{"formula": "GaAlNP", "sg": "P-4m2", "case": "Pb substituting for Al, 1 in 8", "xc": "TM", "remark": "doubtful: it includes the strain energy of another functional's geometry", "energy of substitution [eV]": 3.06}
{"formula": "cubic NaBi2", "sg": "Fd-3m", "case": "Bi-site Ge, substituted fraction x = 1/16", "xc": "DFT (LDA)", "remark": "doubtful", "energy of substitution [eV]": 0.65}
{"formula": "monoclinic In5GaP5As", "sg": "Cm", "case": "P-site Se (site 5 of 5), substituted fraction x = 1/15", "xc": "DFT-r2SCAN", "remark": "doubtful", "energy of substitution [eV]": 0.13}
{"formula": "cubic Ag4TeO4S", "sg": "P213", "case": "Ag-site Au (6-fold site), substituted fraction x = 1/16", "xc": "DFT-HSE06", "energy of substitution [eV]": 0.42}
{"formula": "rhombohedral lithium hexafluoroantimonate (LiSbF6)", "sg": "R-3", "case": "Li-site Zn, substituted fraction x = 1/4", "xc": "DFT-r2SCAN", "energy of substitution [eV]": 3.69}
{"formula": "orthorhombic La2STe2", "sg": "Cmc21", "case": "Te-site Bi (10-fold site), substituted fraction x = 1/12", "xc": "DFT-HSE06", "energy of substitution [eV]": 2.36}
{"formula": "orthorhombic Li2AuSn2", "sg": "Fddd", "case": "Au-site Pt, substituted fraction x = 1/6", "xc": "DFT-PBEsol", "energy of substitution [eV]": -0.40}
{"formula": "monoclinic Y2PtZn5", "sg": "P21/m", "case": "Zn-site Au (9-fold site), substituted fraction x = 1/20", "xc": "DFT-HSE06", "energy of substitution [eV]": -0.49}
{"formula": "tetragonal Mg5Rh4Bi", "sg": "P4/mmm", "case": "Rh-site Pt (14-fold site), substituted fraction x = 1/16", "xc": "DFT-PBEsol", "energy of substitution [eV]": -1.01}
{"formula": "4Ha-tantalum diselenide", "case": "Ta-site Cd (site 3 of 3), substituted fraction x = 1/12", "xc": "BEEF-vdW", "energy of substitution [eV]": 2.90}
{"formula": "chalcopyrite silver aluminum sulfide", "sg": "I-42d", "case": "Ag-site In, substituted fraction x = 1/8", "xc": "DFT-r2SCAN", "energy of substitution [eV]": 1.14}
{"formula": "L12 Au3Cu", "case": "Au-site Sb, substituted fraction x = 1/24", "xc": "DFT (LDA)", "remark": "doubtful: it includes the strain energy of another functional's geometry", "energy of substitution [eV]": 0.51}
{"formula": "orthorhombic Ca5Pd2Ge", "sg": "Fmmm", "case": "Pd-site Ni, substituted fraction x = 1/8", "xc": "DFT-r2SCAN", "energy of substitution [eV]": 1.48}
{"formula": "4H-germanium", "case": "substitutional Ru impurity (site 2 of 2), substituted fraction x = 1/32", "xc": "MACE-MPA-0 (machine-learned potential)", "energy of substitution [eV]": 1.59}
{"formula": "T′-lanthanum cuprate", "case": "Cu-site Sb, substituted fraction x = 1/5", "xc": "DFT-r2SCAN", "energy of substitution [eV]": -0.43}
{"formula": "tetragonal LaCuZnGa2", "sg": "I-4m2", "case": "Cu-site Li, substituted fraction x = 1/5", "xc": "DFT-r2SCAN", "energy of substitution [eV]": -0.08}
{"formula": "trigonal Sn4AsTe7", "sg": "P-3m1", "case": "Te-site P (site 4 of 4), substituted fraction x = 1/21", "xc": "r²SCAN+rVV10", "energy of substitution [eV]": 0.70}
{"formula": "SrSi2-type barium disilicide", "case": "Si-site Te, substituted fraction x = 1/16", "xc": "DFT-r2SCAN", "energy of substitution [eV]": -0.03}
{"formula": "tetragonal ZrNi2Al5", "sg": "I4/mmm", "case": "Zr-site Ti, substituted fraction x = 1/5", "xc": "DFT-r2SCAN", "energy of substitution [eV]": 0.51}
{"formula": "HfTaSe2Te2", "sg": "P2/m", "case": "Lu substituting for Hf, 1 in 4", "xc": "DFT-PBEsol", "remark": "doubtful: it includes the strain energy of another functional's geometry", "energy of substitution [eV]": -0.67}
{"formula": "rhombohedral InGaSb2", "sg": "R3m", "case": "In-site Pb (site 2 of 2), substituted fraction x = 1/8", "xc": "MACE-MPA-0 (machine-learned potential)", "energy of substitution [eV]": 0.72}
{"formula": "triclinic Cd3Tl2Sb3", "sg": "P-1", "case": "Cd-site Al (3-fold site), substituted fraction x = 1/12", "xc": "DFT-HSE06", "remark": "doubtful: it includes the strain energy of another functional's geometry", "energy of substitution [eV]": 0.58}
{"formula": "cubic Fr2NaTlCl6", "sg": "Fm-3m", "case": "Na-site Li, substituted fraction x = 1/4", "xc": "DFT-PBEsol", "energy of substitution [eV]": 0.11}
{"formula": "tetragonal manganese gallium selenide (MnGa2Se4)", "sg": "I-4", "case": "Mn-site Ag, substituted fraction x = 1/5", "xc": "r²SCAN+rVV10", "energy of substitution [eV]": 2.20}